Computed values

According to RPBE//r²SCAN+rVV10, the reaction O-VOCl2* + H2O + H2O → O-VOCl(OH)* + HCl + H2O (co-reactant's ligand exchange; following O-H* + VOCl3 → O-VOCl2* + HCl; the grafted V is bonded to one O of the surface) on α-cristobalite SiO2(101) with single silanols (one OH per surface Si) at 4.9 per nm² (lateral cell area of 1.63 nm²) (remark: not checked against measurements) has an E_ads of both co-adsorbed molecules before reaction (negative if bound) of -0.26 eV, a reaction energy with both reactants and products at infinite separation of 0.20 eV, an E(adsorbed products) − E(separated reactants), before desorption of 0.03 eV and a combined desorption energy of both gas-phase products of 0.17 eV.